First-principles data

With DFT-r2SCAN, we obtain for Ba3ScTi2O9 (Cmcm) a theoretical bandgap energy of 0.62 eV.